Computed values

## Al8Mo3 [C2/m], interstitial C next to a vacancy of Al, vacancy on the 4i Al site whose nearest neighbor is Mo at 2.55 Å, cell with β = 101°
LAK + defect scattering theory results
remark: not checked against measurements; only the initial slope, as a whole at.% may add far less; may not be converged with the cell's size
direction-averaged residual resistivity per atomic percent in the dilute limit: 1580 μΩ cm per at.%

## Al3Ni [Pnma], one added atom of aluminum, on a Ni site, having kicked out the Ni atom
r²SCAN + defect scattering theory results
remark: not checked against measurements; less reliable, as a host atom has left its site
direction-averaged residual resistivity per atomic percent in the dilute limit: 19.9 μΩ cm per at.%
specific residual resistivity along the a axis (dilute limit): 22.8 μΩ cm per at.%
b-axis residual resistivity per atomic percent in the dilute limit: 17.4 μΩ cm per at.%
specific residual resistivity along the c axis (dilute limit): 19.4 μΩ cm per at.%

## CuAl2 (copper dialuminide) [I4/mcm], one added atom of aluminum, on a Cu site, having kicked out the Cu atom
PBEsol + defect scattering theory results
remark: not checked against measurements; less reliable, as a host atom has left its site
direction-averaged residual resistivity per atomic percent in the dilute limit: 4.68 μΩ cm per at.%

## Ta [Im-3m], interstitial N next to a vacancy of Ta
r²SCAN + defect scattering theory results
Δρ_0/c in the dilute limit: 8.92 μΩ cm per at.%

## HfSi2 (hafnium disilicide) [Cmcm], Si vacancy neighboring interstitial N, vacant Si 4c position whose closest neighbor is Si, 2.39 Å away
RPBE + defect scattering theory results
remark: not checked against measurements
direction-averaged residual resistivity per atomic percent in the dilute limit: 56.1 μΩ cm per at.%

## Al3Os2 [I4/mmm], N at a vacancy of Os near Os on Al's site, replacing one 2a Al atom
PBEsol + defect scattering theory results
remark: not checked against measurements; spin-orbit coupling would change it; it's magnetic in only some functionals
direction-averaged residual resistivity per atomic percent in the dilute limit: 106 μΩ cm per at.%

## AlAu [P21/m], rearranged defect that replaces one Al with Cl, unit cell angle β = 92°
LAK + defect scattering theory results
remark: not checked against measurements; less reliable, as a host atom has left its site; another form has nearly the same energy
direction-averaged residual resistivity per atomic percent in the dilute limit: 31.2 μΩ cm per at.%

## Al3Ru2 [I4/mmm], Cl on Al's site near Al on Ru's site
LAK + defect scattering theory results
remark: not checked against measurements
direction-averaged residual resistivity per atomic percent in the dilute limit: 60.8 μΩ cm per at.%